First-principles data

According to r²SCAN, magnesium indium selenide (I-42m) has a volume of 28.7 Å³/atom.